DFT results

A surface Ti atom (bonded to 5 N and H; 0.1 Å below the adsorbate-free surface's top heavy atom) beside intact adsorbed SiHMe3 on bare TiN(100) (coverage 0.86 per nm²) was studied in r2SCAN ΔSCF on r2SCAN+rVV10 geometries (remark: its lab check passed, but had no case like this; its calibration, in a metal, may not carry over), where its BE(Ti 2p3/2) relative to the Fermi edge with single-line experimental calibration equals 454.78 eV.
Within RPBE ΔSCF on r2SCAN+rVV10 geometries, a surface Ti atom (bonded to 7 Si, and to F of the adsorbate; level with the adsorbate-free surface's top heavy atom) beside intact adsorbed SiF4 on bare C54-TiSi2(001) (coverage 0.64 per nm²) (remark: its lab check passed, but had no case like this; the thin slab distorts; the surface is metastable, as it has a lower form; its calibration, in a metal, may not carry over; a bond of the surface opens) is found to have a BE(Ti 2p3/2) relative to the Fermi edge with single-line experimental calibration of 454.11 eV.